Calculated properties

Within r²SCAN, the (100) surface of CuGa2AsSe2 (I-4m2) (ending in CuGa2AsSe2 over CuGa2AsSe2) is found to have a work function of 4.4 eV.
Al1 Co2 Zr1 (100) (Fm3̄m) (top layer half a plane of Co, then ZrAl) was studied in r²SCAN, where its work function equals 4.1 eV.
The (001) surface of Cu8O7 (Cm) (ending in O over O and Cu) was studied in r²SCAN, where its work function equals 5.4 eV.
Ni3 O8 (112̄0) (R3̄) (top layer O, then NiO₂) was studied in r²SCAN, where its work function equals 5.2 eV.
C5 Hf4 Ta1 (101̄1) (R3̄m) (top layer C, then Hf, C, Hf, C and Ta) was studied in r²SCAN, where its work function equals 4.4 eV.
Cu2 Ge2 Y1 (101) (I4/mmm) (top layer half a plane of Y, then Cu) was studied in r²SCAN, where its work function equals 3.2 eV.
Sb1 Zr1 (001) (Cmcm) (top layer Sb, then Zr) was studied in r²SCAN, where its work function equals 4.7 eV.
Ge2 Pd2 U1 (101) (I4/mmm) (top layer Pd, then Ge) was studied in r²SCAN, where its work function equals 4.7 eV.
Within r²SCAN, the (20-1) surface of TaNbC (C2/m) (ending in Nb over C) is found to have a work function of 4.4 eV.
η-MgZn₂ (101̄1) (P6₃/mmc) (top layer Mg, then MgZn) was studied in r²SCAN, where its work function equals 3.8 eV.
Within r2SCAN+rVV10, Pd1 Sb2 Sr1 (131) (Cmcm) (top layer Pd, then Sb) is found to have a work function of 4.0 eV.
Within r²SCAN, Ba4 Cu5 Fe1 O14 Y2 (110) (Cmmm) (top layer Ba, then CuO and O) is found to have a work function of 2.8 eV.
Within r²SCAN, Ge3 Pr1 Rh1 (001) (I4mm) (top layer Pr, then Ge) is found to have a work function of 2.8 eV.
Within r²SCAN, Ga1 Pd1 Y2 (100) (P2₁/m) (top layer Ga, then Y) is found to have a work function of 3.8 eV.
The (001) surface of Y3Ir2 (I4/mcm) (ending in 4 Y over 2 Ir) was studied in r²SCAN, where its work function equals 2.9 eV.
Within r²SCAN, the (10-11) surface of Ti2AlN (P63/mmc) (ending in N over Al) is found to have a work function of 4.4 eV.